Simulation summary

## perovskite SrHfO3 with 1 Bi for Sr and 1 K for Sr in 8 formula units, lowest arrangement found, stress-free, space group Pm, pseudocubic axes a ≤ b ≤ c, single domain at 0 K and fixed strain
GGA-PBEsol results
remark: the same calculation in r2SCAN+rVV10 missed its lab check; the cell is polar, so this may be a frozen ferroelectric's response
average static permittivity ⟨ε_s⟩: 42.8
static dielectric constant along a: 48.7
static permittivity ε_b: 44.3
c-axis static dielectric constant: 35.3

## (Ba, Nb) co-doped monoclinic Hf0.5Zr0.5O2 (P21/c) with 6.25% Ba and 12.5% Nb on the cation sites, stress-free, one quasi-random Hf13Zr13Nb4Ba2O64 cell
LDA results
one third of the trace of the static dielectric tensor at fixed strain: 22.0
smallest principal component of the clamped static dielectric tensor: 17.2
intermediate principal value of the clamped static dielectric tensor: 23.7
highest principal component of the static clamped-strain permittivity: 25.1

## HfO2 (polar orthorhombic, No. 29) doped with La on 3.12% of cation sites and H on 1.56% of anion sites, stress-free, one quasi-random Hf31LaO63H cell
LDA results
one third of the trace of the static dielectric tensor at fixed strain: 21.3
clamped static relative permittivity along a (long axis): 19.1
clamped static relative permittivity along b: 23.4
ε_c at fixed strain (static, polar axis): 21.4

## tetragonal Hf0.5Zr0.5O2 (P42/nmc) whose cation sites are 6.25% Gd and 3.12% Si and whose O sites are 1.56% vacant for charge compensation, stress-free, one quasi-random Zr15Hf14Gd2SiO63 cell
GGA-PBEsol results
remark: the same calculation in r2SCAN+rVV10 missed its lab check
one third of the trace of the static dielectric tensor at fixed strain: 36.7
smallest principal component of the clamped static dielectric tensor: 22.1
intermediate principal value of the clamped static dielectric tensor: 43.0
highest principal component of the static clamped-strain permittivity: 45.1

## 1 Al_Mg + 1 N_O in 16-formula-unit rock-salt MgO, lowest arrangement found, stress-free, space group I4mm, pseudocubic axes a ≤ b ≤ c, single domain at 0 K and fixed strain
LDA results
remark: the same calculation in r2SCAN+rVV10 missed its lab check; r2SCAN+rVV10 misses the rise in permittivity seen in real (Be,Mg)O films
average static permittivity ⟨ε_s⟩: 10.6
static dielectric constant along a: 10.4
static permittivity ε_b: 10.7
c-axis static dielectric constant: 10.7

## perovskite SrZrO3:Ta,N (1 Ta_Zr + 1 N_O per 8 f.u.), lowest arrangement found, stress-free, space group P1, pseudocubic axes a ≤ b ≤ c, single domain at 0 K and fixed strain
LDA results
remark: the same calculation in r2SCAN+rVV10 missed its lab check; the cell is polar, so this may be a frozen ferroelectric's response
average static permittivity ⟨ε_s⟩: 36.2
static dielectric constant along a: 38.1
static permittivity ε_b: 35.8
c-axis static dielectric constant: 34.8

## (001)-oriented BaTiO3/BaSnO3 perovskite superlattice, 3 and 1 cation planes in turn, stress-free, space group Amm2, pseudocubic axes a ≤ b, single domain at 0 K and fixed strain
r2SCAN+rVV10 with PBEsol's Born charges and ε∞ results
remark: this method missed its lab check; the cell is polar, so this may be a frozen ferroelectric's response
average static permittivity ⟨ε_s⟩: 33.9
cross-plane static dielectric constant κ: 48.8
static dielectric constant along a: 26.5
static permittivity ε_b: 26.5
c-axis static dielectric constant: 48.8

## tetragonal (P42/nmc) ZrO2 with La on 3.12% of the cation sites and H on 1.56% of the anion sites, stress-free, one quasi-random Zr31LaO63H cell
LDA results
remark: the same calculation in r2SCAN+rVV10 missed its lab check; functionals disagree widely
one third of the trace of the static dielectric tensor at fixed strain: 42.5
smallest principal component of the clamped static dielectric tensor: 20.7
intermediate principal value of the clamped static dielectric tensor: 51.1
highest principal component of the static clamped-strain permittivity: 55.7

## BaTiO3 perovskite with 4 Ba→K and 4 Ti→Ta substitutions per 8 formula units, one quasi-random cell, stress-free, space group Cc, pseudocubic axes a ≤ b ≤ c, single domain at 0 K and fixed strain
r2SCAN+rVV10 with PBEsol's Born charges and ε∞ results
remark: this method missed its lab check; the cell is polar, so this may be a frozen ferroelectric's response
average static permittivity ⟨ε_s⟩: 79.7
static dielectric constant along a: 104
static permittivity ε_b: 67.3
c-axis static dielectric constant: 67.3

## polar orthorhombic (Pca2_1) Hf0.5Zr0.5O2, Mg on 3.12% of cation sites, compensating O vacancies on 1.56% of O sites, uncompensated O vacancies on 1.56% of O sites, stress-free, one quasi-random Zr16Hf15MgO62 cell
GGA-PBEsol results
remark: not checked against measurements
one third of the trace of the static dielectric tensor at fixed strain: 25.2
ε_∞ (mean): 5.46
clamped static relative permittivity along a (long axis): 21.9
clamped static relative permittivity along b: 27.3
ε_c at fixed strain (static, polar axis): 26.2

## rutile TiO2 with 4 P for Ti and 1 Ti vacancy in 12 formula units, lowest arrangement found, stress-free, space group C2, the ideal rutile cell's axes a ≤ b, single domain at 0 K and fixed strain
r2SCAN+rVV10 with PBEsol's Born charges and ε∞ results
remark: this method missed its lab check; the rutile cell is partly reconstructed; undoped rutile TiO2 comes out much too soft
average static permittivity ⟨ε_s⟩: 20.9
static dielectric constant along a: 20.1
static permittivity ε_b: 21.4
c-axis static dielectric constant: 21.1

## ZrO2 in the monoclinic P21/c phase, V substituting on 3.12% of cation sites and N on 1.56% of anion sites, stress-free, one quasi-random Zr31VO63N cell
r²SCAN results
one third of the trace of the static dielectric tensor at fixed strain: 20.7
smallest principal component of the clamped static dielectric tensor: 17.4
intermediate principal value of the clamped static dielectric tensor: 21.8
highest principal component of the static clamped-strain permittivity: 22.8

## (Y, Mo) co-doped monoclinic ZrO2 (P21/c) with 6.25% Y and 3.12% Mo on the cation sites, stress-free, one quasi-random Zr29Y2MoO64 cell
GGA-PBEsol results
one third of the trace of the static dielectric tensor at fixed strain: 21.4
smallest principal component of the clamped static dielectric tensor: 17.2
intermediate principal value of the clamped static dielectric tensor: 22.3
highest principal component of the static clamped-strain permittivity: 24.7

## polar orthorhombic (Pca21) HfO2 with Se on 1.56% of the anion sites, stress-free, Hf32O63Se cell
LDA results
one third of the trace of the static dielectric tensor at fixed strain: 21.8
clamped static relative permittivity along a (long axis): 19.7
clamped static relative permittivity along b: 24.1
ε_c at fixed strain (static, polar axis): 21.5

## charge-compensated Al/Gd co-doped polar orthorhombic Hf0.5Zr0.5O2 (Pca2_1) with Al on 3.12% and Gd on 3.12% of cation sites and vacancies on 1.56% of O sites, stress-free, one quasi-random Hf15Zr15AlGdO63 cell
LDA results
one third of the trace of the static dielectric tensor at fixed strain: 23.1
clamped static relative permittivity along a (long axis): 19.6
clamped static relative permittivity along b: 24.9
ε_c at fixed strain (static, polar axis): 24.8

## (101)-oriented TiO2/HfO2 superlattice in the rutile structure, 1 and 3 cation planes in turn, stress-free, space group Pc, the ideal rutile cell's axes, single domain at 0 K and fixed strain
LDA results
remark: the same calculation in r2SCAN+rVV10 missed its lab check; the cell is polar, so this may be a frozen ferroelectric's response; undoped rutile TiO2 comes out much too soft
average static permittivity ⟨ε_s⟩: 35.4
cross-plane static dielectric constant κ: 34.4
static dielectric constant along a: 31.4
static permittivity ε_b: 39.1
c-axis static dielectric constant: 35.5

## rutile TiO2 with 1 C for Ti in 16 formula units, stress-free, space group Cm, the ideal rutile cell's axes a ≤ b, single domain at 0 K and fixed strain
GGA-PBEsol results
remark: the same calculation in r2SCAN+rVV10 missed its lab check; a very soft mode makes the permittivity uncertain along one axis; functionals disagree over twofold along one direction; the cell is polar, so this may be a frozen ferroelectric's response; undoped rutile TiO2 comes out much too soft
average static permittivity ⟨ε_s⟩: 382
static dielectric constant along a: 200
static permittivity ε_b: 188
c-axis static dielectric constant: 760

## polar orthorhombic (Pca21) Hf0.25Zr0.75O2 with Y on 6.25% of the cation sites and compensating vacancies on 1.56% of the O sites, stress-free, one quasi-random Zr23Hf7Y2O63 cell
HSE results
one third of the trace of the static dielectric tensor at fixed strain: 23.9
clamped static relative permittivity along a (long axis): 20.4
clamped static relative permittivity along b: 25.1
ε_c at fixed strain (static, polar axis): 26.2

## perovskite SrTiO3 with 1 Nd for Sr and 1 Al for Ti in 8 formula units, one quasi-random cell, stress-free, space group P1, pseudocubic axes a ≤ b ≤ c, single domain at 0 K and fixed strain
LDA results
remark: the same calculation in r2SCAN+rVV10 missed its lab check; the cell is polar, so this may be a frozen ferroelectric's response; omits the quantum motion that keeps real SrTiO3 non-polar
average static permittivity ⟨ε_s⟩: 150
static dielectric constant along a: 151
static permittivity ε_b: 148
c-axis static dielectric constant: 151

## HfO2 in the monoclinic P21/c phase, Sc substituting on 6.25% of cation sites and H on 3.12% of anion sites, stress-free, one quasi-random Hf30Sc2O62H2 cell
r²SCAN results
one third of the trace of the static dielectric tensor at fixed strain: 17.2
smallest principal component of the clamped static dielectric tensor: 14.5
intermediate principal value of the clamped static dielectric tensor: 17.9
highest principal component of the static clamped-strain permittivity: 19.3

## Mg/W-substituted CaTiO3 in the perovskite structure (1 Ti-site Mg and 1 Ti-site W per 8 f.u.), lowest arrangement found, stress-free, space group P1, pseudocubic axes a ≤ b ≤ c, single domain at 0 K and fixed strain
LDA results
remark: the same calculation in r2SCAN+rVV10 missed its lab check; functionals disagree over twofold along one direction; the cell is polar, so this may be a frozen ferroelectric's response; r2SCAN+rVV10 overestimates undoped CaTiO3's permittivity
average static permittivity ⟨ε_s⟩: 130
static dielectric constant along a: 139
static permittivity ε_b: 145
c-axis static dielectric constant: 107

## tetragonal (P42/nmc) ZrO2 co-doped with 3.12 at.% Si and 3.12 at.% Ti (cation basis), stress-free, one quasi-random Zr30SiTiO64 cell
r²SCAN results
remark: the same calculation in r2SCAN+rVV10 missed its lab check
one third of the trace of the static dielectric tensor at fixed strain: 49.4
smallest principal component of the clamped static dielectric tensor: 19.5
intermediate principal value of the clamped static dielectric tensor: 61.3
highest principal component of the static clamped-strain permittivity: 67.4

## rock-salt CaO with 1 Be for Ca in 16 formula units, stress-free, space group R3m, pseudocubic axes a ≤ b ≤ c, single domain at 0 K and fixed strain
GGA-PBEsol results
remark: the same calculation in r2SCAN+rVV10 missed its lab check
average static permittivity ⟨ε_s⟩: 14.6
static dielectric constant along a: 14.6
static permittivity ε_b: 14.6
c-axis static dielectric constant: 14.6

## superlattice of alternating (001) layers of anatase TiO2 and SiO2, 2 and 1 cation planes in turn, stress-free, space group C2/c, the ideal anatase cell's axes a ≤ b, single domain at 0 K and fixed strain
GGA-PBEsol results
remark: the same calculation in r2SCAN+rVV10 missed its lab check
average static permittivity ⟨ε_s⟩: 17.3
cross-plane static dielectric constant κ: 13.2
static dielectric constant along a: 19.3
static permittivity ε_b: 19.3
c-axis static dielectric constant: 13.3

## tetragonal (P42/nmc) HfO2 co-doped with 9.38 at.% Ga and 9.38 at.% V (cation basis), stress-free, one quasi-random Hf26Ga3V3O64 cell
GGA-PBEsol results
remark: the same calculation in r2SCAN+rVV10 missed its lab check; the tetragonal cell is distorted, and is tetragonal only on average
one third of the trace of the static dielectric tensor at fixed strain: 28.9
smallest principal component of the clamped static dielectric tensor: 18.6
intermediate principal value of the clamped static dielectric tensor: 28.7
highest principal component of the static clamped-strain permittivity: 39.3

## perovskite BaTiO3:La,N (1 La_Ba + 1 N_O per 8 f.u.), lowest arrangement found, stress-free, space group Cm, pseudocubic axes a ≤ b ≤ c, single domain at 0 K and fixed strain
LDA results
remark: the same calculation in r2SCAN+rVV10 missed its lab check; the cell is polar, so this may be a frozen ferroelectric's response
average static permittivity ⟨ε_s⟩: 136
static dielectric constant along a: 161
static permittivity ε_b: 161
c-axis static dielectric constant: 85.5

## polar o-ZrO2 co-doped on the cation sublattice with Ca (6.25%) and Ta (12.5%), stress-free, one quasi-random Zr26Ta4Ca2O64 cell
r²SCAN results
one third of the trace of the static dielectric tensor at fixed strain: 28.6
clamped static relative permittivity along a (long axis): 22.6
clamped static relative permittivity along b: 33.1
ε_c at fixed strain (static, polar axis): 30.0

## tetragonal (P42/nmc) HfO2 co-doped with 6.25 at.% La and 6.25 at.% P (cation basis), stress-free, one quasi-random Hf28La2P2O64 cell
HSE results
remark: the same calculation in r2SCAN+rVV10 missed its lab check; the tetragonal cell is distorted, and is tetragonal only on average; the cell is held, and may deform if free; functionals disagree widely
one third of the trace of the static dielectric tensor at fixed strain: 30.8
smallest principal component of the clamped static dielectric tensor: 21.9
intermediate principal value of the clamped static dielectric tensor: 30.6
highest principal component of the static clamped-strain permittivity: 39.7

## (Sr, W) co-doped monoclinic HfO2 (P21/c) with 6.25% Sr and 6.25% W on the cation sites, stress-free, one quasi-random Hf28Sr2W2O64 cell
LDA results
one third of the trace of the static dielectric tensor at fixed strain: 19.0
smallest principal component of the clamped static dielectric tensor: 15.5
intermediate principal value of the clamped static dielectric tensor: 20.0
highest principal component of the static clamped-strain permittivity: 21.7

## superlattice of alternating (001) layers of anatase TiO2 and GeO2, 2 and 1 cation planes in turn, stress-free, space group C2/c, the ideal anatase cell's axes a ≤ b, single domain at 0 K and fixed strain
GGA-PBEsol results
remark: the same calculation in r2SCAN+rVV10 missed its lab check
average static permittivity ⟨ε_s⟩: 23.1
cross-plane static dielectric constant κ: 15.9
static dielectric constant along a: 26.7
static permittivity ε_b: 26.7
c-axis static dielectric constant: 15.9

## monoclinic (P21/c) ZrO2 with Ge on 6.25% of the cation sites and Sn on 6.25% of the cation sites, stress-free, one quasi-random Zr28Ge2Sn2O64 cell
LDA results
one third of the trace of the static dielectric tensor at fixed strain: 19.6
smallest principal component of the clamped static dielectric tensor: 16.1
intermediate principal value of the clamped static dielectric tensor: 19.5
highest principal component of the static clamped-strain permittivity: 23.1

## (Ba, Ta) co-doped monoclinic Hf0.5Zr0.5O2 (P21/c) with 3.12% Ba and 6.25% Ta on the cation sites, stress-free, one quasi-random Zr15Hf14Ta2BaO64 cell
HSE results
one third of the trace of the static dielectric tensor at fixed strain: 20.0
smallest principal component of the clamped static dielectric tensor: 16.3
intermediate principal value of the clamped static dielectric tensor: 21.1
highest principal component of the static clamped-strain permittivity: 22.6